Relaxed structures from a DFT study of Cd on In's site at the In core of the 90° Shockley partial in InP (F-43m)

They can include metastable forms and reference structures, such as a clean host or a free molecule. Learned potentials proposed many of the starting structures, and made any amorphous part.

The defect in the dipole's cell (CdIn287P288, net moment 1 μB), relaxed in r2SCAN:
576
Lattice="20.4103 -20.5032 0.021 22.9027 20.5032 -0.0398 0 0 16.707" pbc="T T T"
P 11.419 -10.671 0.021
In 21.092 -9.824 0.004
P 21.137 -7.263 0.004
P 28.3 -7.258 0
In 8.951 -6.374 0.012
In 23.547 -6.4 0.002
In 30.702 -6.431 0.024
P 30.781 -3.863 0.009
P 37.694 -3.931 -0.001
P 8.855 -3.82 0.006
P 23.693 -3.838 -0.003
In 18.926 -2.984 0
P 19.341 -0.448 0.007
In 1.108 0.428 -0.003
In 8.187 0.421 0.002
P 36.879 2.935 -0.007
P 22.067 2.988 -0.007
In 17.376 3.897 -0.007
In 24.484 3.864 -0.011
P 17.438 6.441 0.006
P 24.597 6.419 -0.005
P 31.884 6.359 0.038
In 34.308 7.249 -0.008
In 19.827 7.279 -0.004
In 27.017 7.263 0
P 12.645 9.791 -0.011
P 19.841 9.831 0.004
P 27.052 9.824 -0.006
In 15.038 10.623 0.034
In 22.234 10.691 -0.01
In 29.472 10.68 0.006
P 22.183 13.249 -0.016
P 29.44 13.242 -0.017
In 17.39 14.023 -0.003
In 24.586 14.102 -0.023
In 19.639 17.492 -0.032
P 3.533 -0.445 0.053
In 31.867 3.779 0.113
P 15.005 13.174 0.089
In 14.547 0.579 0.179
In 33.184 -3.088 0.288
P 33.935 -0.616 0.901
In 12.034 0.647 1.381
P 36.007 -0.629 1.742
P 12.743 -3.706 1.94
In 12.671 -6.289 2.035
P 30.05 -0.498 2.006
In 25.382 0.446 1.992
In 40.854 0.449 2.039
P 11.422 3.032 1.997
In 6.771 3.874 2.041
In 13.76 3.94 2.023
In 23.228 17.511 2.048
P 22.85 20.058 2.046
P 17.626 -17.507 2.088
In 20.038 -16.648 2.093
P 19.915 -14.095 2.092
P 27.096 -14.075 2.072
In 15.031 -13.267 2.097
In 22.324 -13.242 2.092
P 15.037 -10.687 2.093
P 22.288 -10.685 2.089
P 29.444 -10.671 2.073
In 31.855 -9.901 2.093
In 10.216 -9.768 2.114
In 17.465 -9.825 2.095
In 24.689 -9.824 2.091
P 31.844 -7.359 2.093
P 17.517 -7.258 2.1
P 24.721 -7.268 2.087
P 10.233 -7.182 2.098
In 19.945 -6.405 2.094
In 27.12 -6.421 2.087
P 27.226 -3.861 2.076
P 5.22 -3.824 2.1
P 20.097 -3.845 2.098
In 36.515 -3.143 2.102
In 22.522 -2.969 2.081
In 29.622 -3.04 2.094
In 7.645 -2.939 2.128
In 15.273 -2.931 2.063
P 15.857 -0.438 2.142
P 22.94 -0.427 2.06
In 4.775 0.437 2.113
In 18.241 0.428 2.124
P 4.393 2.978 2.062
P 18.496 2.981 2.088
P 25.707 2.993 2.064
In 35.545 3.719 2.079
In 28.161 3.824 2.073
In 20.89 3.851 2.086
P 35.509 6.316 2.068
P 21 6.408 2.087
P 28.242 6.391 2.082
P 13.834 6.476 2.086
In 30.676 7.237 2.131
In 9.081 7.285 2.056
In 16.234 7.259 2.094
In 23.399 7.277 2.085
P 16.245 9.807 2.116
P 23.434 9.837 2.082
P 30.706 9.818 2.095
In 18.633 10.66 2.093
In 25.844 10.694 2.081
P 18.586 13.214 2.095
P 25.81 13.255 2.07
In 20.971 14.085 2.076
In 28.226 14.119 2.073
P 20.841 16.642 2.057
In 34.224 -6.541 2.224
P 7.237 -0.399 2.212
P 33.034 2.883 2.25
P 34.166 -4.001 2.41
In 32.352 0.415 2.65
P 12.164 -0.378 3.837
In 28.828 0.428 4.038
In 37.088 0.427 3.991
In 11.613 -2.877 4.094
P 26.443 -0.438 4.13
P 39.569 -0.437 4.055
In 1.148 0.436 4.15
P 14.896 2.989 4.117
P 36.851 2.97 4.148
In 39.291 3.839 4.129
Cd 10.315 3.96 4.094
P 10.258 6.488 4.125
P 24.443 16.648 4.14
In 19.641 17.527 4.133
P 21.235 -17.518 4.179
In 23.637 -16.659 4.179
P 16.277 -14.105 4.179
P 23.513 -14.106 4.179
In 25.913 -13.258 4.172
In 18.7 -13.248 4.178
P 11.422 -10.683 4.194
P 18.678 -10.688 4.177
P 25.858 -10.703 4.175
In 28.256 -9.872 4.171
In 13.835 -9.768 4.172
In 21.093 -9.833 4.177
P 21.141 -7.274 4.175
P 28.247 -7.328 4.176
P 13.861 -7.183 4.151
In 30.66 -6.594 4.188
In 16.313 -6.367 4.184
In 23.546 -6.405 4.173
In 9.028 -6.26 4.19
P 30.641 -4.068 4.167
P 37.707 -3.901 4.204
P 16.43 -3.804 4.191
P 23.686 -3.848 4.167
P 9.056 -3.655 4.189
In 3.945 -2.994 4.181
In 18.897 -2.967 4.18
In 26.09 -2.985 4.162
P 3.558 -0.45 4.169
P 19.348 -0.434 4.237
In 14.622 0.432 4.19
In 21.781 0.436 4.178
P 29.356 2.947 4.184
P 22.083 2.987 4.166
P 7.908 3.127 4.151
In 17.293 3.829 4.165
In 24.5 3.856 4.155
P 31.88 6.35 4.243
P 17.4 6.388 4.182
P 24.613 6.418 4.165
In 19.794 7.246 4.174
In 34.31 7.234 4.163
In 12.628 7.295 4.169
In 27.032 7.278 4.166
P 12.649 9.839 4.176
P 19.826 9.804 4.178
P 27.078 9.847 4.164
In 15.053 10.619 4.212
In 22.22 10.675 4.171
In 29.5 10.725 4.174
P 22.176 13.234 4.163
P 29.505 13.306 4.157
In 17.396 14.046 4.189
In 24.577 14.092 4.156
In 8.245 0.65 4.327
In 31.85 3.771 4.333
P 15.03 13.16 4.265
In 32.927 -3.125 4.489
P 32.253 -0.635 5.128
In 10.987 0.665 5.818
P 30.174 -0.631 5.949
P 36.124 -0.502 6.136
In 40.825 0.434 6.145
In 29.583 -3.126 6.24
In 25.354 0.461 6.246
P 11.43 3.099 6.208
In 20.882 3.839 6.248
In 13.824 3.861 6.244
In 28.127 3.854 6.244
P 13.829 6.42 6.238
In 9.084 7.283 6.201
P 25.805 13.243 6.243
In 20.973 14.093 6.248
In 28.22 14.102 6.24
P 20.838 16.653 6.224
In 23.226 17.522 6.225
P 22.858 20.072 6.188
P 17.604 -17.517 6.26
In 20.024 -16.661 6.264
P 19.905 -14.104 6.269
P 27.095 -14.067 6.274
In 22.316 -13.252 6.267
In 15.073 -13.223 6.267
P 15.054 -10.657 6.255
P 22.279 -10.693 6.267
P 29.446 -10.67 6.269
In 31.852 -9.877 6.286
In 10.218 -9.774 6.281
In 17.481 -9.816 6.264
In 24.68 -9.833 6.258
P 17.531 -7.257 6.257
P 24.707 -7.277 6.264
P 31.844 -7.334 6.301
P 10.232 -7.187 6.278
In 19.955 -6.405 6.262
In 27.109 -6.449 6.266
In 12.671 -6.302 6.261
P 27.19 -3.894 6.262
P 5.21 -3.844 6.262
P 20.105 -3.85 6.255
P 12.736 -3.714 6.261
In 36.507 -3.05 6.276
In 7.633 -2.957 6.262
In 22.528 -2.977 6.258
In 15.244 -2.908 6.297
P 7.069 -0.446 6.315
P 22.948 -0.438 6.261
In 4.67 0.441 6.27
In 18.09 0.435 6.3
P 4.387 2.988 6.259
P 18.475 2.978 6.255
P 25.688 3.004 6.254
In 35.639 3.843 6.278
In 6.768 3.885 6.252
P 20.996 6.4 6.259
P 28.232 6.414 6.262
P 35.558 6.403 6.253
In 16.221 7.245 6.272
In 23.399 7.266 6.252
In 30.663 7.263 6.307
P 16.242 9.796 6.298
P 23.433 9.827 6.256
P 30.701 9.836 6.27
In 18.633 10.647 6.267
In 25.844 10.682 6.252
P 18.595 13.2 6.266
In 34.236 -6.53 6.368
P 15.616 -0.366 6.396
P 33.219 2.939 6.432
P 34.191 -3.985 6.486
In 33.845 0.463 6.822
P 10.544 -0.467 8.082
In 29.126 0.435 8.192
In 37.363 0.403 8.168
In 25.901 -13.204 8.341
In 28.276 -9.812 8.349
P 13.894 -7.23 8.325
In 16.335 -6.394 8.348
P 16.482 -3.84 8.34
P 23.694 -3.838 8.349
In 18.928 -2.984 8.348
In 26.1 -2.959 8.343
In 11.28 -2.936 8.268
P 39.75 -0.454 8.276
P 19.347 -0.448 8.334
P 26.64 -0.43 8.26
In 1.133 0.429 8.34
In 21.755 0.441 8.325
P 36.879 2.935 8.345
P 7.937 3.003 8.335
P 22.069 2.989 8.341
P 29.391 2.977 8.311
P 15.016 3.111 8.349
In 10.307 3.91 8.304
In 24.485 3.865 8.339
In 39.294 3.853 8.322
P 24.597 6.42 8.347
P 10.248 6.455 8.306
In 12.652 7.25 8.326
In 34.308 7.249 8.346
In 19.831 7.284 8.35
P 12.646 9.794 8.34
P 27.052 9.825 8.347
In 22.237 10.695 8.345
P 29.44 13.242 8.339
P 22.186 13.253 8.338
In 17.391 14.024 8.35
In 24.59 14.106 8.332
P 24.461 16.664 8.313
In 19.641 17.493 8.32
P 21.219 -17.523 8.355
In 23.615 -16.656 8.362
P 16.281 -14.092 8.36
P 23.514 -14.098 8.356
In 18.703 -13.239 8.359
P 11.419 -10.671 8.376
P 18.676 -10.678 8.357
P 25.873 -10.653 8.351
In 13.844 -9.801 8.351
In 21.092 -9.825 8.355
P 21.138 -7.264 8.356
P 28.3 -7.257 8.358
In 8.953 -6.382 8.372
In 23.548 -6.4 8.353
In 30.702 -6.431 8.377
P 30.781 -3.863 8.364
P 37.695 -3.93 8.352
P 8.857 -3.826 8.374
In 3.971 -2.98 8.359
P 3.571 -0.437 8.39
In 8.179 0.446 8.423
In 17.387 3.905 8.356
P 17.441 6.448 8.359
P 31.884 6.359 8.392
In 27.017 7.264 8.353
P 19.843 9.835 8.358
In 15.039 10.625 8.386
In 29.472 10.68 8.361
P 15.006 13.176 8.442
In 14.543 0.604 8.55
In 31.866 3.78 8.466
In 33.184 -3.088 8.642
P 33.934 -0.616 9.256
In 12.059 0.608 9.825
P 36.008 -0.629 10.095
P 12.76 -3.727 10.288
In 25.382 0.447 10.342
P 17.625 -17.508 10.441
In 20.036 -16.648 10.446
P 19.914 -14.095 10.445
P 27.081 -14.052 10.423
In 22.322 -13.241 10.443
P 15.037 -10.687 10.445
P 22.285 -10.684 10.442
P 29.445 -10.671 10.434
In 31.858 -9.9 10.442
In 17.465 -9.825 10.447
In 24.686 -9.822 10.442
P 31.844 -7.36 10.448
P 17.517 -7.258 10.45
P 24.719 -7.265 10.441
In 19.944 -6.404 10.445
In 27.118 -6.418 10.441
In 12.676 -6.306 10.385
P 27.224 -3.859 10.431
P 20.097 -3.843 10.448
In 22.522 -2.968 10.433
In 29.621 -3.039 10.448
In 15.286 -2.928 10.411
P 30.048 -0.497 10.361
P 22.94 -0.426 10.407
In 40.858 0.448 10.384
P 4.388 2.979 10.425
P 11.427 3.042 10.389
P 18.515 2.982 10.441
P 25.708 2.994 10.415
In 35.545 3.719 10.432
In 28.162 3.824 10.425
In 6.749 3.907 10.394
In 13.789 3.945 10.406
In 20.904 3.855 10.439
P 35.509 6.316 10.422
P 21.005 6.412 10.44
P 28.243 6.392 10.435
P 13.838 6.479 10.437
In 9.065 7.29 10.385
In 16.243 7.263 10.448
In 23.404 7.28 10.438
P 23.437 9.84 10.436
P 30.707 9.818 10.449
In 18.634 10.661 10.448
In 25.847 10.697 10.435
P 18.586 13.215 10.448
P 25.813 13.258 10.425
In 20.972 14.086 10.429
In 28.229 14.123 10.431
P 20.841 16.643 10.41
In 23.228 17.511 10.401
P 22.857 20.059 10.384
In 15.032 -13.267 10.45
In 10.216 -9.769 10.47
P 10.234 -7.183 10.458
P 5.224 -3.82 10.459
In 36.515 -3.143 10.455
In 7.647 -2.92 10.496
P 15.904 -0.441 10.465
In 4.778 0.436 10.483
In 18.277 0.427 10.459
In 30.676 7.237 10.485
P 16.244 9.809 10.47
In 34.224 -6.541 10.577
P 7.226 -0.383 10.611
P 33.034 2.883 10.604
P 34.166 -4.001 10.764
In 32.352 0.415 11.004
P 12.328 -0.426 12.202
In 37.09 0.426 12.343
In 11.646 -2.887 12.444
P 39.572 -0.437 12.403
In 28.825 0.429 12.393
P 21.226 -17.519 12.533
In 23.625 -16.657 12.537
P 16.277 -14.104 12.533
P 23.506 -14.104 12.533
In 18.699 -13.247 12.531
In 25.901 -13.247 12.53
P 11.423 -10.684 12.548
P 18.677 -10.687 12.531
P 25.852 -10.696 12.53
In 28.249 -9.868 12.527
In 13.836 -9.771 12.526
In 21.091 -9.831 12.53
P 21.138 -7.271 12.529
P 28.246 -7.326 12.53
P 13.863 -7.187 12.506
In 30.659 -6.593 12.542
In 16.314 -6.368 12.535
In 23.544 -6.403 12.527
In 9.032 -6.24 12.547
P 30.64 -4.068 12.521
P 16.434 -3.805 12.541
P 23.683 -3.845 12.521
In 3.938 -2.992 12.536
In 18.901 -2.966 12.532
In 26.087 -2.981 12.516
P 3.533 -0.451 12.52
P 26.438 -0.434 12.484
In 1.132 0.435 12.5
In 14.721 0.405 12.545
In 21.791 0.437 12.529
P 29.355 2.948 12.537
P 14.928 2.974 12.476
P 22.092 2.987 12.52
P 36.85 2.969 12.501
P 7.871 3.111 12.497
In 17.315 3.832 12.518
In 39.289 3.839 12.482
In 24.507 3.858 12.509
In 10.262 3.95 12.473
P 17.407 6.39 12.536
P 24.616 6.42 12.519
P 10.252 6.49 12.477
In 19.801 7.248 12.527
In 34.311 7.233 12.517
In 12.652 7.287 12.527
In 27.034 7.28 12.52
P 12.639 9.828 12.53
P 19.827 9.805 12.531
P 27.081 9.849 12.518
In 22.221 10.676 12.525
In 29.502 10.73 12.528
P 22.174 13.234 12.517
P 29.511 13.311 12.511
In 17.393 14.042 12.542
In 24.575 14.091 12.51
P 24.438 16.646 12.494
In 19.639 17.525 12.486
P 37.705 -3.904 12.557
P 9.068 -3.634 12.551
P 19.362 -0.435 12.586
P 31.879 6.35 12.597
In 15.048 10.612 12.566
P 15.026 13.153 12.619
In 8.36 0.595 12.727
In 31.849 3.771 12.686
In 32.926 -3.126 12.843
P 32.252 -0.635 13.482
In 10.848 0.597 13.982
P 30.173 -0.63 14.303
P 36.126 -0.502 14.489
In 40.819 0.433 14.498
P 11.431 3.04 14.52
P 22.849 20.071 14.543
P 17.599 -17.518 14.614
In 20.017 -16.66 14.619
P 19.903 -14.103 14.623
P 27.081 -14.063 14.63
In 22.313 -13.25 14.624
In 15.074 -13.222 14.622
P 15.053 -10.655 14.612
P 22.276 -10.691 14.622
P 29.447 -10.676 14.616
In 31.852 -9.878 14.645
In 10.218 -9.771 14.634
In 17.481 -9.814 14.618
In 24.677 -9.832 14.618
P 17.529 -7.254 14.612
P 24.705 -7.276 14.618
P 10.234 -7.184 14.63
In 19.953 -6.403 14.617
In 27.106 -6.445 14.619
In 12.673 -6.303 14.617
P 27.188 -3.891 14.615
P 5.204 -3.849 14.613
P 20.103 -3.847 14.612
P 12.745 -3.72 14.623
In 29.582 -3.125 14.593
In 36.507 -3.051 14.629
In 22.526 -2.975 14.613
In 7.614 -2.922 14.614
P 22.943 -0.436 14.622
In 4.622 0.429 14.638
In 25.351 0.462 14.604
P 4.38 2.984 14.608
P 18.49 2.977 14.609
P 25.688 3.005 14.61
In 20.893 3.84 14.603
In 35.639 3.842 14.632
In 6.755 3.891 14.615
In 13.823 3.852 14.58
In 28.127 3.855 14.599
P 13.832 6.411 14.597
P 20.999 6.401 14.613
P 28.232 6.414 14.617
P 35.558 6.402 14.607
In 16.225 7.242 14.626
In 9.067 7.279 14.584
In 23.401 7.266 14.605
P 23.433 9.826 14.609
P 30.702 9.837 14.623
In 18.631 10.645 14.62
In 25.844 10.68 14.606
P 18.592 13.197 14.62
P 25.803 13.24 14.596
In 20.97 14.091 14.602
In 28.217 14.101 14.592
P 20.833 16.651 14.578
In 23.221 17.521 14.579
P 31.843 -7.336 14.654
In 34.235 -6.532 14.723
In 15.252 -2.917 14.651
P 6.986 -0.437 14.651
In 18.124 0.433 14.66
In 30.663 7.264 14.66
P 16.239 9.793 14.653
P 34.191 -3.986 14.84
P 15.668 -0.384 14.762
P 33.219 2.939 14.785
In 33.846 0.463 15.175
P 10.561 -0.45 16.343
In 29.126 0.436 16.546
In 37.363 0.403 16.523
In 11.273 -2.905 16.61
P 39.75 -0.454 16.633
P 26.639 -0.43 16.615
In 10.314 3.896 16.632
P 21.216 -17.522 16.708
In 23.613 -16.657 16.711
P 16.281 -14.092 16.715
P 23.514 -14.098 16.711
In 18.703 -13.238 16.714
In 25.904 -13.21 16.713
P 18.676 -10.677 16.712
P 25.874 -10.657 16.706
In 13.843 -9.797 16.708
In 28.275 -9.814 16.701
P 13.892 -7.226 16.687
In 16.334 -6.395 16.706
P 16.48 -3.841 16.703
In 3.963 -2.983 16.707
In 26.099 -2.959 16.698
In 21.75 0.441 16.691
P 7.943 2.987 16.671
P 29.391 2.977 16.666
P 15.009 3.094 16.685
In 39.293 3.853 16.678
P 10.249 6.445 16.662
In 12.65 7.247 16.686
P 24.455 16.659 16.666
